Simulation summary

- C vacancy near the interface of SiO$_2$ on the polar faces of 4H-SiC (model 3), 0.7 Å into the 4H-SiC from interface 2, the C face, (000-1), of 4H-SiC against SiO2, at a site bonded to 4 Si: HSE06 (remark: one site in one model; the defect moves or rebonds away from this site; includes a wider rearrangement of the stack; this method missed its lab check) disproportionation energy U_eff for 2 D^q → D^(q+1) + D^(q−1), q = 0 6.06 eV, disproportionation energy U_eff for 2 D^q → D^(q+1) + D^(q−1), q = -1 -2.30 eV